Crystal  Symmetry  Case  Method  Remark  Result
boron thiophosphate  #23  electrons  r2SCAN with spin–orbit coupling  -  Seebeck coefficient (1e+18 cm⁻³ doping, 600 K) -643 uV/K; Seebeck coefficient (1e+19 cm⁻³ doping, 600 K) -445 uV/K; Seebeck coefficient (1e+20 cm⁻³ doping, 600 K) -250 uV/K; Seebeck coefficient (1e+21 cm⁻³ doping, 600 K) -88 uV/K
NaAlP2O7  P21/c  holes  r2SCAN with spin–orbit coupling  -  Seebeck coefficient (1e+18 cm⁻³ doping, 600 K) 740 uV/K; Seebeck coefficient (1e+19 cm⁻³ doping, 600 K) 541 uV/K; Seebeck coefficient (1e+20 cm⁻³ doping, 600 K) 343 uV/K; Seebeck coefficient (1e+21 cm⁻³ doping, 600 K) 146 uV/K
GaZn2AgO4  #121  holes  r2SCAN with spin–orbit coupling  The undoped crystal's own electrons and holes change the coefficient by 10 μV/K or more up to 10¹⁹ per cm³ at 600 K and up to 10²⁰ at 900 K, and the second set's often at heavier doping and lower temperature too. Those values, of which some even have their sign reversed, hang on the gap, and on giving electrons and holes the same relaxation time. r2SCAN usually makes a gap too narrow. HSE06 gives these bands a gap of 1.60 eV  Seebeck coefficient (1e+18 cm⁻³ doping, 600 K) -277 uV/K; Seebeck coefficient (1e+19 cm⁻³ doping, 600 K) 258 uV/K; Seebeck coefficient (1e+20 cm⁻³ doping, 600 K) 427 uV/K; Seebeck coefficient (1e+21 cm⁻³ doping, 600 K) 236 uV/K
RuNdAsO  #129  holes  r2SCAN with spin–orbit coupling  The undoped crystal's own electrons and holes change the coefficient by 10 μV/K or more up to 10²¹ per cm³ at 300 K, up to 10²¹ at 600 K and up to 10²¹ at 900 K, and the second set's often at heavier doping and lower temperature too. Those values hang on the overlap, and on giving electrons and holes the same relaxation time. r2SCAN can close a real gap. In the DFT code and without spin-orbit coupling, HSE06 gives these bands no gap  Seebeck coefficient (1e+18 cm⁻³ doping, 600 K) 4 uV/K; Seebeck coefficient (1e+19 cm⁻³ doping, 600 K) 4 uV/K; Seebeck coefficient (1e+20 cm⁻³ doping, 600 K) 4 uV/K; Seebeck coefficient (1e+21 cm⁻³ doping, 600 K) 2 uV/K
Ga4SrO7  #15  holes  r2SCAN with spin–orbit coupling  -  Seebeck coefficient (1e+18 cm⁻³ doping, 600 K) 724 uV/K; Seebeck coefficient (1e+19 cm⁻³ doping, 600 K) 525 uV/K; Seebeck coefficient (1e+20 cm⁻³ doping, 600 K) 326 uV/K; Seebeck coefficient (1e+21 cm⁻³ doping, 600 K) 115 uV/K
ordered W0.5Mo0.5O3  #38  electrons  r2SCAN with spin–orbit coupling  -  Seebeck coefficient (1e+18 cm⁻³ doping, 600 K) -652 uV/K; Seebeck coefficient (1e+19 cm⁻³ doping, 600 K) -455 uV/K; Seebeck coefficient (1e+20 cm⁻³ doping, 600 K) -266 uV/K; Seebeck coefficient (1e+21 cm⁻³ doping, 600 K) -92 uV/K
weberite-type TaY3O7  #20  electrons  HSE06 with spin–orbit coupling  -  Seebeck coefficient (1e+18 cm⁻³ doping, 600 K) -685 uV/K; Seebeck coefficient (1e+19 cm⁻³ doping, 600 K) -488 uV/K; Seebeck coefficient (1e+20 cm⁻³ doping, 600 K) -294 uV/K; Seebeck coefficient (1e+21 cm⁻³ doping, 600 K) -121 uV/K
Zn2V3N  #213  holes  r2SCAN with spin–orbit coupling  The undoped crystal's own electrons and holes change the coefficient by 10 μV/K or more up to 10²¹ per cm³ at 300 K, up to 10²¹ at 600 K and up to 10²¹ at 900 K, and the second set's often at heavier doping and lower temperature too. Those values, of which some even have their sign reversed, hang on the overlap, and on giving electrons and holes the same relaxation time. r2SCAN can close a real gap. HSE06 gives these bands no gap  Seebeck coefficient (1e+18 cm⁻³ doping, 600 K) -20 uV/K; Seebeck coefficient (1e+19 cm⁻³ doping, 600 K) -20 uV/K; Seebeck coefficient (1e+20 cm⁻³ doping, 600 K) -18 uV/K; Seebeck coefficient (1e+21 cm⁻³ doping, 600 K) 10 uV/K
Sc3IrO6  R-3  holes  r2SCAN with spin–orbit coupling  The holes are so heavy that they may hop rather than move in bands, which the calculation assumes  Seebeck coefficient (1e+18 cm⁻³ doping, 600 K) 827 uV/K; Seebeck coefficient (1e+19 cm⁻³ doping, 600 K) 629 uV/K; Seebeck coefficient (1e+20 cm⁻³ doping, 600 K) 430 uV/K; Seebeck coefficient (1e+21 cm⁻³ doping, 600 K) 228 uV/K
brannerite-type magnesium metavanadate  -  holes  r2SCAN with spin–orbit coupling  -  Seebeck coefficient (1e+18 cm⁻³ doping, 600 K) 794 uV/K; Seebeck coefficient (1e+19 cm⁻³ doping, 600 K) 596 uV/K; Seebeck coefficient (1e+20 cm⁻³ doping, 600 K) 398 uV/K; Seebeck coefficient (1e+21 cm⁻³ doping, 600 K) 203 uV/K
Ba4Zr3O10  I4/mmm  electrons  r2SCAN with spin–orbit coupling  -  Seebeck coefficient (1e+18 cm⁻³ doping, 600 K) -560 uV/K; Seebeck coefficient (1e+19 cm⁻³ doping, 600 K) -363 uV/K; Seebeck coefficient (1e+20 cm⁻³ doping, 600 K) -172 uV/K; Seebeck coefficient (1e+21 cm⁻³ doping, 600 K) -77 uV/K
Föppl-structure lithium peroxide  -  electrons  HSE06 with spin–orbit coupling  -  Seebeck coefficient (1e+18 cm⁻³ doping, 600 K) -624 uV/K; Seebeck coefficient (1e+19 cm⁻³ doping, 600 K) -426 uV/K; Seebeck coefficient (1e+20 cm⁻³ doping, 600 K) -234 uV/K; Seebeck coefficient (1e+21 cm⁻³ doping, 600 K) -84 uV/K
Cu4SrAs2  #166  electrons  HSE06 with spin–orbit coupling  -  Seebeck coefficient (1e+18 cm⁻³ doping, 600 K) -18 uV/K; Seebeck coefficient (1e+19 cm⁻³ doping, 600 K) -18 uV/K; Seebeck coefficient (1e+20 cm⁻³ doping, 600 K) -18 uV/K; Seebeck coefficient (1e+21 cm⁻³ doping, 600 K) -20 uV/K
SnTiMg2O6  #146  holes  r2SCAN with spin–orbit coupling  -  Seebeck coefficient (1e+18 cm⁻³ doping, 600 K) 879 uV/K; Seebeck coefficient (1e+19 cm⁻³ doping, 600 K) 680 uV/K; Seebeck coefficient (1e+20 cm⁻³ doping, 600 K) 482 uV/K; Seebeck coefficient (1e+21 cm⁻³ doping, 600 K) 284 uV/K
CuYBaSeS2  #63  holes  r2SCAN with spin–orbit coupling  -  Seebeck coefficient (1e+18 cm⁻³ doping, 600 K) 640 uV/K; Seebeck coefficient (1e+19 cm⁻³ doping, 600 K) 443 uV/K; Seebeck coefficient (1e+20 cm⁻³ doping, 600 K) 257 uV/K; Seebeck coefficient (1e+21 cm⁻³ doping, 600 K) 104 uV/K
Cd2OTe  #122  electrons  HSE06 with spin–orbit coupling  -  Seebeck coefficient (1e+18 cm⁻³ doping, 600 K) -252 uV/K; Seebeck coefficient (1e+19 cm⁻³ doping, 600 K) -115 uV/K
Au2BaO4  #88  electrons  HSE06 with spin–orbit coupling  The electrons are so heavy that they may hop rather than move in bands, which the calculation assumes  Seebeck coefficient (1e+18 cm⁻³ doping, 600 K) -777 uV/K; Seebeck coefficient (1e+19 cm⁻³ doping, 600 K) -578 uV/K; Seebeck coefficient (1e+20 cm⁻³ doping, 600 K) -380 uV/K; Seebeck coefficient (1e+21 cm⁻³ doping, 600 K) -181 uV/K
AuAlS2  P63/mmc  electrons  r2SCAN with spin–orbit coupling  -  Seebeck coefficient (1e+18 cm⁻³ doping, 600 K) -529 uV/K; Seebeck coefficient (1e+19 cm⁻³ doping, 600 K) -333 uV/K; Seebeck coefficient (1e+20 cm⁻³ doping, 600 K) -152 uV/K; Seebeck coefficient (1e+21 cm⁻³ doping, 600 K) -44 uV/K
ZnInGaSe4  I-4  holes  HSE06 with spin–orbit coupling  -  Seebeck coefficient (1e+18 cm⁻³ doping, 600 K) 615 uV/K; Seebeck coefficient (1e+19 cm⁻³ doping, 600 K) 418 uV/K; Seebeck coefficient (1e+20 cm⁻³ doping, 600 K) 233 uV/K; Seebeck coefficient (1e+21 cm⁻³ doping, 600 K) 96 uV/K
ordered In0.5Al0.5Se  #140  electrons  HSE06 with spin–orbit coupling  -  Seebeck coefficient (1e+18 cm⁻³ doping, 600 K) 0 uV/K; Seebeck coefficient (1e+19 cm⁻³ doping, 600 K) -1 uV/K; Seebeck coefficient (1e+20 cm⁻³ doping, 600 K) -18 uV/K
Bi2DyO4I  #123  holes  HSE06  -  Seebeck coefficient (1e+18 cm⁻³ doping, 600 K) 671 uV/K; Seebeck coefficient (1e+19 cm⁻³ doping, 600 K) 473 uV/K; Seebeck coefficient (1e+20 cm⁻³ doping, 600 K) 276 uV/K; Seebeck coefficient (1e+21 cm⁻³ doping, 600 K) 105 uV/K
ordered In0.75Al0.25As  #215  holes  HSE06 with spin–orbit coupling  -  Seebeck coefficient (1e+18 cm⁻³ doping, 600 K) 586 uV/K; Seebeck coefficient (1e+19 cm⁻³ doping, 600 K) 389 uV/K; Seebeck coefficient (1e+20 cm⁻³ doping, 600 K) 206 uV/K; Seebeck coefficient (1e+21 cm⁻³ doping, 600 K) 82 uV/K
silver sulphide  #19  electrons  r2SCAN with spin–orbit coupling  The undoped crystal's own electrons and holes change the coefficient by 10 μV/K or more up to 10¹⁹ per cm³ at 300 K, up to 10¹⁹ at 600 K and up to 10²⁰ at 900 K, and the second set's often at heavier doping and lower temperature too. Those values hang on the overlap, and on giving electrons and holes the same relaxation time. r2SCAN can close a real gap. HSE06 gives these bands a gap of 0.11 eV  Seebeck coefficient (1e+18 cm⁻³ doping, 600 K) -55 uV/K; Seebeck coefficient (1e+19 cm⁻³ doping, 600 K) -65 uV/K; Seebeck coefficient (1e+20 cm⁻³ doping, 600 K) -76 uV/K
BeZnSe2  #31  holes  r2SCAN with spin–orbit coupling  -  Seebeck coefficient (1e+18 cm⁻³ doping, 600 K) 553 uV/K; Seebeck coefficient (1e+19 cm⁻³ doping, 600 K) 357 uV/K; Seebeck coefficient (1e+20 cm⁻³ doping, 600 K) 178 uV/K; Seebeck coefficient (1e+21 cm⁻³ doping, 600 K) 70 uV/K